Calculations on neutral antisite Cu on the In sublattice (Cu(In)) in Cu3InO2 (No. 72) (36 atoms per supercell) with hybrid DFT (HSE06) yield a mean density of states in a window of roughly ±0.4 eV centred on EF of 0.061 states/eV per atom.
Calculations on CdMg2Zr2 (No. 139) with SG4 yield a mean density of states in a window of roughly ±0.4 eV centred on EF of 0.857 states/eV per atom.
With DFT (PBEsol), we obtain for Y at a substitutional site (Y(Pa)) in α-Pa (substituted fraction x = 1/32) a ΔE_sub of 0.98 eV.
Calculations on a neutral Al monovacancy (V(Al)) (3-fold site) in Al5Ba4CaSn (No. 187) (relative to the pure elements, supercell of 33 atoms) with DFT (r2SCAN) yield a defect formation energy of 1.12 eV.
With rVV10, we obtain for TaW3S5Te3 (Pm) a mean density of states in a window of roughly ±0.4 eV centred on EF of 0.409 states/eV per atom.
With PET-MAD-S 1.6 (machine-learned potential), we obtain for the (0 1 0) facet of As3SnZn2 (No. 9) (d_slab = 18.3 Å) a surface energy of 0.69 J m-2.
With optB88-vdW, we obtain for the (010) surface of Sn3Si6C (Imm2) (5.9 Å film) a mean density of states in a window of roughly ±0.2 eV centred on EF of 0.322 states/eV per atom.
Calculations on an ultrathin sheet of Br6GeMn2 (No. 12) (1 ML) with rVV10 yield an energy of cleavage of 0.26 J m-2.
Calculations on Na2LiLu3Rh3Sb3 (Imm2) with WC (remark: doubtful: it includes the strain energy of another functional's geometry) yield a ΔE_mix vs. F-43m LiLuRhSb and F-43m NaLuRhSb of 4.218 meV per atom.
With HISS, we obtain for the (1 0 0) facet of BaF5IPb2 (No. 129) (d_slab = 12.0 Å) a calculated minimum direct band gap of 4.495 eV.
With MACE-MPA-0 (machine-learned potential), we obtain for a neutral Ni monovacancy (V(Ni)) (next to 4 Fe and 8 Ni) in FeGeNi6 (No. 123) (relative to the pure elements, supercell of 32 atoms) a defect formation energy of 1.86 eV.
Calculations on BiGa3 (No. 99) with HSE03 yield a mean density of states in a window of roughly ±0.4 eV centred on EF of 0.424 states/eV per atom.
Calculations on the (100) surface of K2CdGeSe4 (I-42m) (7.9 Å film) with DFT (r2SCAN) yield an ionization energy of 6.02 eV.
With hybrid DFT (HSE06), we obtain for the (1 0 0) facet of LaNRu2Si2 (No. 139) (d_slab = 4.1 Å) a calculated E_gap of 0.00 eV.
Calculations on the (0001) surface of BaMo3Te3 (P63/m) (4.6 Å film) with DFT (PBEsol) yield an electron affinity of 3.89 eV.
With DFT-LDA, we obtain for the (0 0 1) facet of Ge6Nb2Ta (No. 21) (d_slab = 20.2 Å) a work function Φ of 4.54 eV.